AlP(001) covered by Ru; r²SCAN with HSE06 band edges (remark: this method failed a lab check: a barrier's change between two contacts on one III–V crystal; this method failed a lab check: a barrier's change between two nitrides or other such compounds on Si or Ge); electron barrier 0.78 eV; hole barrier 1.48 eV
VN(100)/monolayer MoTe2 contact; r²SCAN+rVV10 with HSE06 band edges (remark: this method failed a lab check: a barrier's change between two contacts, against spectra); electron barrier 0.339 eV; hole barrier 1.036 eV
4H-SiC(000-1) covered by ScB2; r²SCAN with HSE06 band edges (remark: this method failed its lab check); electron barrier 0.99 eV; hole barrier 2.15 eV
CsCl-type ErMg(100)/trigonal HfS2(0001) Schottky contact; r²SCAN+rVV10 with HSE06 band edges (remark: this method failed a lab check: a barrier's change between two metals on one substrate; 4f levels left out); electron barrier 0.24 eV; hole barrier 1.60 eV
monolayer PtSe2 on Cu(110); r²SCAN+rVV10 with HSE06 band edges (remark: this method failed a lab check: a barrier's change between two contacts, against spectra); electron barrier 0.88 eV; hole barrier 0.861 eV
fcc Cu(100)/tetragonal Cu2ZnGeS4(001) Schottky contact; r²SCAN+rVV10 with HSE06 band edges (remark: this method failed a lab check: a barrier's change between two metals on one substrate); electron barrier 0.49 eV; hole barrier 1.18 eV
N-for-Ge/Si substitution at the C49-phase TiSi2(010)/Si0.5Ge0.5(001) interface, sheet concentration of 1.62×10¹⁴ atoms/cm²; DFT-HSE06 (remark: another sort of site lies lower; an idealized interface; the same calculation in r2SCAN failed its lab check); electron barrier 0.52 eV; hole barrier 0.41 eV
4H-SiC(0001) covered by Mg2Er; r²SCAN with HSE06 band edges (remark: this method failed its lab check; 4f levels left out); electron barrier 2.16 eV; hole barrier 0.98 eV
TiAl(101)/HfSiO4(100) (zircon structure) stack; r²SCAN+rVV10 with HSE06 band edges; electron barrier 2.25 eV
monolayer SnSe on Ni(111); r²SCAN+rVV10 with HSE06 band edges (remark: the sheet didn't stay whole; this method failed a lab check: a barrier's change between two contacts, against spectra); electron barrier 0.528 eV; hole barrier 1.017 eV
Nb3Pb on c-BN(001); r²SCAN with HSE06 band edges (remark: this method failed its lab check); electron barrier 3.46 eV; hole barrier 2.32 eV
LuSi on Si(111), with segregated Ca; r²SCAN with HSE06 band edges (remark: this method failed its lab check); electron barrier 0.47 eV; hole barrier 0.65 eV
monolayer GeSe on Al(110); r²SCAN+rVV10 with HSE06 band edges (remark: the sheet didn't stay whole; this method failed a lab check: a barrier's change between two contacts, against spectra); electron barrier 0.797 eV; hole barrier 1.074 eV
Si(001) covered by HfSn; r²SCAN with HSE06 band edges (remark: this method failed its lab check); electron barrier 0.34 eV; hole barrier 0.78 eV
Im-3m W(111) on I4/mmm Ba4Sb2O(001); r²SCAN+rVV10 with HSE06 band edges (remark: this method failed a lab check: a barrier's change between two metals on one substrate); electron barrier -0.02 eV; hole barrier 0.98 eV
hexagonal NbB2(11-20)/orthorhombic La3TaO7(110) Schottky contact; r²SCAN+rVV10 with HSE06 band edges (remark: this method failed a lab check: a barrier's change between two metals on one substrate); electron barrier 1.91 eV; hole barrier 3.02 eV